Simulation summary

* H-transfer step from adsorbed SiH2F2 to the Rh(111) surface, SiH2F2* → SiHF2* + H*: harmonic transition-state theory on r²SCAN+rVV10//rev-vdW-DF2 (remark: the same calculation in rev-vdW-DF2 missed its lab check on barriers; it probably has a faster way to split; no saddle was found on the path; the slab's lower magnetic state isn't used; a reactant or product has no intact minimum) log10 of the reverse rate constant in s⁻¹ at 300 °C, per site at unit coverages -0.9
* H-transfer step from adsorbed MoO(OH)I2 to the Mo(321) surface, MoO(OH)I2* → MoO2I2* + H*: harmonic transition-state theory on r²SCAN+rVV10//rev-vdW-DF2 (remark: the same calculation in rev-vdW-DF2 missed its lab check on barriers; the barrier may be far too high, as the path may not begin at the reactant's lowest pose) log10 of the reverse rate constant in s⁻¹ at 300 °C, per site at unit coverages -0.7
* HCl_ad → Cl_ad + H_ad on MoSi2(112) (tetragonal, Si termination, preadsorbed N at 9.7 nm⁻²), surface cell area 1.24 nm²: harmonic transition-state theory on r²SCAN+rVV10//rev-vdW-DF2 (remark: the same calculation in rev-vdW-DF2 missed its lab check on clean surfaces' barriers; the surface itself rearranges; the layer rearranges into a lower form than its reference; the layer has a lower arrangement that the search missed; the barrier may be too high, as the path starts above the reactants' lowest state; may include a further rebuilding of the surface) log10 of the reverse rate constant in s⁻¹ at 300 °C, per site at unit coverages -10.2
* TiBr4* + SiH3* -> TiBr3* + SiH3Br* on Si-terminated C54-TiSi2 (111): harmonic transition-state theory on optB88-vdW//rev-vdW-DF2 (remark: the same calculation in rev-vdW-DF2 missed its lab check on barriers; a pose with a barely broken bond is lower) log10 of the reverse rate constant in s⁻¹ at 300 °C, per site at unit coverages 8.5
* scission of surface-bound Al(CH2CHCH2)(C2H5)2 into surface-bound Al(CH2CHCH2)(C2H5) and C2H5 on the Al/Rh termination of RhAl(110): harmonic transition-state theory on optB88-vdW//rev-vdW-DF2 (remark: the same calculation in rev-vdW-DF2 missed its lab check on barriers; a bond is so stretched that an adsorbate may be little more than its pieces) log10 of the reverse rate constant in s⁻¹ at 300 °C, per site at unit coverages 10.0
* reaction Ir(cod)(Cp)* → Ir(cod)* + (Cp)* on Ir(111), cod: 1,5-cyclooctadiene: harmonic transition-state theory on RPBE//rev-vdW-DF2 (remark: the saddle is mainly another motion than the bond's breaking) log10 of the reverse rate constant in s⁻¹ at 300 °C, per site at unit coverages -15.7, log10 of the reactive uptake coefficient per gas-surface collision at T = 300 °C -19.4
* *Mo(NH)(CO)2 → *Mo(CO)2 + *NH on β-Mo2N(001) (Mo/N-terminated): harmonic transition-state theory on rev-vdW-DF2 (remark: this method missed its lab check on barriers; the surface itself rearranges) log10 of the reverse rate constant in s⁻¹ at 300 °C, per site at unit coverages 2.7
* the reaction Al(CH3CH(CH2)CH3)3F* + TiF3* → Al(CH3CH(CH2)CH3)2F* + Ti(CH3CH(CH2)CH3)F3* on Al-terminated γ-TiAl(110): harmonic transition-state theory on RPBE//rev-vdW-DF2 log10 of the reverse rate constant in s⁻¹ at 300 °C, per site at unit coverages 3.0
* RuH(PF3)(a) → RuH(a) + PF3(a) on the ruthenium (0001) surface: harmonic transition-state theory on RPBE//rev-vdW-DF2 (remark: the barrier may be far too high, as the path may not begin at the reactant's lowest pose; the path may not begin at the reactant's pose; the saddle is mainly another motion than the bond's breaking) log10 of the reverse rate constant in s⁻¹ at 300 °C, per site at unit coverages 7.7
* step NH3* + I* → NH2* + HI* on the Al-terminated (001) facet of the θ phase of CuAl2: harmonic transition-state theory on r²SCAN+rVV10//rev-vdW-DF2 (remark: the same calculation in rev-vdW-DF2 missed its lab check on barriers; the barrier may be too low, as DFT didn't follow the whole path) log10 of the reverse rate constant in s⁻¹ at 300 °C, per site at unit coverages 5.9
* the reaction WOBr3* → WOBr2* + Br* on W(110): harmonic transition-state theory on r²SCAN+rVV10//rev-vdW-DF2 (remark: the same calculation in rev-vdW-DF2 missed its lab check on barriers; the barrier may be too low, as DFT didn't follow the whole path; the path may not begin at the reactant's pose; DFT didn't follow the whole path) log10 of the reverse rate constant in s⁻¹ at 300 °C, per site at unit coverages 7.6
* decomposition of adsorbed Ta(CH3CH(CH2)CH3)Cl4 into adsorbed TaCl4 and adsorbed CH3CH(CH2)CH3 on the Al-terminated (110) surface of Al3Ta: harmonic transition-state theory on RPBE//rev-vdW-DF2 (remark: the program warned about an electronic state) log10 of the reverse rate constant in s⁻¹ at 300 °C, per site at unit coverages -3.0
* reaction CNH* → NH* + C* on Si-terminated TiSi(210) (axes b < c < a): harmonic transition-state theory on optB88-vdW//rev-vdW-DF2 (remark: the same calculation in rev-vdW-DF2 missed its lab check on barriers; the surface itself rearranges) log10 of the reverse rate constant in s⁻¹ at 300 °C, per site at unit coverages -3.1
* the reaction SiH3OC(CH3)(CHC(CH3)(O))* → acac* + SiH3* on Si-terminated NiSi2(111), acac: acetylacetonate: harmonic transition-state theory on rev-vdW-DF2 (remark: this method missed its lab check on barriers) log10 of the reverse rate constant in s⁻¹ at 300 °C, per site at unit coverages 3.7, log10 of the reactive uptake coefficient per gas-surface collision at T = 300 °C 0.0
* SiClF3* → SiClF2* + F* on the Si-terminated tetragonal WSi2(112) surface: harmonic transition-state theory on RPBE//rev-vdW-DF2 log10 of the reverse rate constant in s⁻¹ at 300 °C, per site at unit coverages -4.8, log10 of the reactive uptake coefficient per gas-surface collision at T = 300 °C -13.0